Rb2TeO2F4 (I4/m), (101) surface, 10.2 Å film by r²SCAN+D4 => surface energy per unit area 0.16 J/m²
Cd3 Pb1 S4 (Cm, no. 8), (010) slab, film 6.3 angstroms in thickness by HSE => surface energy per unit area 0.28 J/m²
Ni1 O6 V2 (Amm2, no. 38), (010) slab, film 5.3 angstroms in thickness by GGA-PBEsol => surface energy per unit area 0.34 J/m²
Ca2 In1 Zn3 (Cm, no. 8), (010) slab, film 6.8 angstroms in thickness by MACE-MPA-0 (machine-learned potential) => surface energy per unit area 0.77 J/m²
As5 Ga6 P1 (Cm, no. 8), (010) slab, film 6.0 angstroms in thickness by PET-OMat-S+D3(BJ) (machine-learned potential) => surface energy per unit area 0.84 J/m²
CsLi2BiBr6 (R-3), (11-20) surface, 6.9 Å film by HISS (remark: doubtful: it includes the strain energy of another functional's geometry) => surface energy per unit area 0.11 J/m²
Ta3V2C5 (C2/m), (100) surface, 13.3 Å film by HSE (remark: doubtful: it includes the strain energy of another functional's geometry) => surface energy per unit area 3.36 J/m²
Zr4NS (I41md), (100) surface, 7.9 Å film by GGA-PBEsol => surface energy per unit area 1.72 J/m²
Al1 W2 (P$\bar{3}$m1, no. 164), (11$\bar{2}$0) slab, film 13.3 angstroms in thickness by GGA-PBEsol => surface energy per unit area 2.71 J/m²
Rh4Pd (Immm), (001) surface, 20.2 Å film by GGA-PBEsol => surface energy per unit area 2.87 J/m²
Au1 Li2 Sn2 (I4$_1$/amd, no. 141), (001) slab, film 9.8 angstroms in thickness by HSE (remark: doubtful: it includes the strain energy of another functional's geometry) => surface energy per unit area 1.04 J/m²
Ga1 Mg4 Sn5 (P4/mmm, no. 123), (101) slab, film 9.9 angstroms in thickness by WC (remark: doubtful: it includes the strain energy of another functional's geometry) => surface energy per unit area 0.67 J/m²
CsRbCaCl4 (I4mm), (100) surface, 13.3 Å film by PET-MAD-S 1.6 (machine-learned potential) => surface energy per unit area 0.20 J/m²
As2 Cu4 Y1 (P4$_2$/mnm, no. 136), (100) slab, film 7.3 angstroms in thickness by rMS-RPBEl (remark: doubtful: it includes the strain energy of another functional's geometry) => surface energy per unit area 1.00 J/m²
Ce2 Si7 (Cmmm, no. 65), (110) slab, film 11.4 angstroms in thickness by MACE-MPA-0 (machine-learned potential) => surface energy per unit area 0.98 J/m²
Ag1 Cu2 (I4/mmm, no. 139), (101) slab, film 10.6 angstroms in thickness by BEEF-vdW (remark: doubtful: it includes the strain energy of another functional's geometry) => surface energy per unit area 1.11 J/m²